DFT results

harmonic transition-state theory on optB88-vdW//rev-vdW-DF2 gives the reaction N2* → 2 N* on Mo(110) precovered with 5.3 CN per nm² (1.12 nm² cell) (remark: the same calculation in rev-vdW-DF2 missed its lab check on clean surfaces' barriers; the layer rearranges into a higher form than its reference, and a lower one may exist; any barrier to entering the layer is left out) a log10 γ (reaction probability per gas-phase collision with the surface, no blocking by the layer, 300 °C) of -4.7.
harmonic transition-state theory on r2SCAN+rVV10//rev-vdW-DF2 predicts that the reaction Ru(cymene)(chd)* → Ru(cyclo[C(C(CH3)2)CHCHC(CH3)CHCH])(chd)* + H* on Ru(0001) precovered with 3.8 NH per nm² (1.59 nm² cell, chd: 1,3-cyclohexadiene, cymene: p-cymene) (remark: the same calculation in rev-vdW-DF2 missed its lab check on clean surfaces' barriers; the barrier may be too high, as the path starts above the reactants' lowest state; any barrier to entering the layer is left out; may be too fast, as any rise to the separated fragments isn't counted) has a log10 γ (reaction probability per gas-phase collision with the surface, no blocking by the layer, 300 °C) of 0.0.
harmonic transition-state theory on rev-vdW-DF2 gives the dissociation step N₂H₄(ad) → 2 NH₂(ad) on Rh(111) initially covered with 1.9 × 10¹⁴ acac per cm² (1.57 nm² cell, acac: acetylacetonate) (remark: this method missed its lab check on clean surfaces' barriers; any barrier to entering the layer is left out) a log10 γ (reaction probability per gas-phase collision with the surface, no blocking by the layer, 300 °C) of 0.0.